Computed values

PW6B95-D3(BJ)//ωB97X-D3(BJ) predicts that the product complex of the gas-phase reaction Al(CH3CH(CH3)O)(CH3)2 + HOSiH2OSiH2OH → Al(OSiH2OSiH2OH)(CH3)2 + CH3CH(CH3)OH (singlet; second reactant: a molecular model of a pair of neighbouring silanols; surface modeled: silica) (remark: not checked against measurements) has a H$_{rel}$ (298 K, separated reactants as zero) of -157.2 kJ/mol. PBE0-D3(BJ)//ωB97X-D3(BJ) (ωB97X-V for some structures) gives an intermediate of the gas-phase oxidative addition Ni(CO)3 + H2 → NiH2(CO)3 (singlet, with both the old and the new bonds) (remark: not checked against measurements) a H$_{rel}$ (298 K, separated reactants as zero) of -21.5 kJ/mol. PBE0-D3(BJ)//ωB97X-D3(BJ) predicts that an intermediate of the gas-phase ligand exchange HfI4 + AlCl3 → HfClI3 + AlCl2I (singlet, with both the old and the new bonds) (remark: not checked against measurements) has a H$_{rel}$ (298 K, separated reactants as zero) of -93.7 kJ/mol. r2SCAN-D4//ωB97X-D3(BJ) gives the product complex of the gas-phase ligand exchange Cu(iPr-amd) + Zn(C2H5)2 → Cu(C2H5) + Zn(iPr-amd)(C2H5) (singlet; iPr-amd: N,N'-diisopropylacetamidinate) (remark: not checked against measurements) a H$_{rel}$ (298 K, separated reactants as zero) of -215.0 kJ/mol. PBE0-D3(BJ)//ωB97X-D3(BJ) predicts that the product complex of the gas-phase reaction Si(CH3)3(OCH3) + Si(OH)3(Si(OH)3) → Si(CH3)3(Si(OH)3) + Si(OH)3(OCH3) (singlet; second reactant: a molecular model of an oxygen vacancy, which is an Si-Si bond; surface modeled: silica) (remark: not checked against measurements) has a H$_{rel}$ (298 K, separated reactants as zero) of -70.9 kJ/mol. r2SCAN-D4//ωB97X-D3(BJ) gives the precursor complex in the gas-phase ligand metathesis of PtCl2(CO)2 with AlI3 giving PtClI(CO)2 and AlClI2 (in the singlet electronic state) (remark: not checked against measurements) a H$_{rel}$ (298 K, separated reactants as zero) of -66.5 kJ/mol. ωB97M-V//ωB97X-D3(BJ) gives the product complex of the gas-phase reaction Hf(CH3)2Cp2 + Si(OH)(OSiH3)3 → Hf(CH3)Cp2(OH) + Si(CH3)(OSiH3)3 (singlet; second reactant: a molecular model of a lone silanol; surface modeled: silica) (remark: not checked against measurements) a H$_{rel}$ (298 K, separated reactants as zero) of -87.7 kJ/mol. PW6B95-D3(BJ)//ωB97X-D3(BJ) (ωB97X-V for some structures) gives the reactant complex of the gas-phase reaction Ru(cymene) + Si(OH)(NH2)3 → RuH(OSi(NH2)3)(cymene) (triplet; second reactant: a molecular model of a silanol on nitride; surface modeled: silicon nitride; cymene: p-cymene) (remark: not checked against measurements) a H$_{rel}$ (298 K, separated reactants as zero) of -113.5 kJ/mol. r2SCAN-D4//ωB97X-D3(BJ) gives the association complex formed by Rh(CH$_2$CHCH$_2$)(CO)$_2$ and AlH$_3$ in the gas phase before they exchange ligands to yield RhH(CO)$_2$ and AlH$_2$(CH$_2$CHCH$_2$) (singlet) (remark: not checked against measurements) a H$_{rel}$ (298 K, separated reactants as zero) of -70.0 kJ/mol. ωB97M-V//ωB97X-D3(BJ) gives the reactant complex of the gas-phase reaction Ru(C2H5)Cp(CO) + Si(OH)2(OSiH3)2 → RuH(OSi(OH)(OSiH3)2)(C2H5)Cp(CO) (singlet; second reactant: a molecular model of a geminal silanol; surface modeled: silica) (remark: not checked against measurements) a H$_{rel}$ (298 K, separated reactants as zero) of -41.7 kJ/mol. PW6B95-D3(BJ)//ωB97X-D3(BJ) gives the reactant complex of the gas-phase abstraction Pt(MeCp)(CH3)3 + CH3 → Pt(cyclo[C(CH2)CHCHCHCH])(CH3)3 + CH4 (doublet) (remark: not checked against measurements) a H$_{rel}$ (298 K, separated reactants as zero) of -4.7 kJ/mol. r2SCAN-D4//ωB97X-D3(BJ) gives an intermediate in the gas-phase ligand metathesis Ga(C2H5)3 + AlCl3 → Ga(C2H5)2Cl + Al(C2H5)Cl2 (on the singlet surface, new bonds made with the old ones still present) (remark: not checked against measurements) a H$_{rel}$ (298 K, separated reactants as zero) of -99.6 kJ/mol.